With PET-OMat-S (machine-learned potential), we obtain for La4O in Pm-3m, #221 (-1.6% biaxial strain in the (110) plane) (remark: without LO-TO splitting) a maximum zone-center phonon frequency (no LO-TO splitting) of 276 cm^-1.
Calculations on Bi2O2Se in I4/mmm, #139 with DFT (LDA) (remark: without LO-TO splitting) yield a maximum zone-center phonon frequency (no LO-TO splitting) of 442 cm^-1.